With r2SCAN, we obtain for Os2TiSi in Fm-3m a modulus of rigidity of 157 GPa and a Young modulus of 400 GPa.
With r2SCAN, we obtain for luberoite (Pt5Se4) a modulus of rigidity of 54 GPa and a Young modulus of 144 GPa.
With r2SCAN+rVV10, we obtain for LuTe3 in Cmcm a modulus of rigidity of 25 GPa and a Young modulus of 63 GPa.
With r2SCAN, we obtain for Cu2ZrTe2Se in C2/m a modulus of rigidity of 24 GPa and a Young modulus of 60 GPa.
With r2SCAN+rVV10, we obtain for SnBiSbTe in R3m a modulus of rigidity of 24 GPa and a Young modulus of 58 GPa.
With r2SCAN, we obtain for Y2Zr3N6 in C2/m a modulus of rigidity of 118 GPa and a Young modulus of 291 GPa.
With r2SCAN+rVV10, we obtain for KVCl6 in R-3 a modulus of rigidity of 9 GPa and a Young modulus of 24 GPa.
Calculations on Al9Sb7Te3 in Cm with r2SCAN+rVV10 yield a modulus of rigidity of 24 GPa and a Young modulus of 60 GPa.
Calculations on TlCuSe4 in P21/c with r2SCAN+rVV10 yield a modulus of rigidity of 13 GPa and a Young modulus of 34 GPa.
Calculations on Zn6Se7 in C2/c with r2SCAN+rVV10 yield a modulus of rigidity of 24 GPa and a Young modulus of 63 GPa.
With r2SCAN, we obtain for ZnSnF6 in R-3 a modulus of rigidity of 28 GPa and a Young modulus of 61 GPa.
With r2SCAN, we obtain for BaMg3AgIn in P-6m2 a modulus of rigidity of 19 GPa and a Young modulus of 49 GPa.
Calculations on CuZnSe2 in R3m with r2SCAN yield a modulus of rigidity of 21 GPa and a Young modulus of 58 GPa.
Calculations on MgZnBe2S4 in I-4 with r2SCAN+rVV10 yield a modulus of rigidity of 42 GPa and a Young modulus of 107 GPa.
With r2SCAN, we obtain for CuMoO4 in Cm a modulus of rigidity of 21 GPa and a Young modulus of 57 GPa.
Calculations on Pd2HfS6 in P3m1 with r2SCAN+rVV10 yield a modulus of rigidity of 24 GPa and a Young modulus of 62 GPa.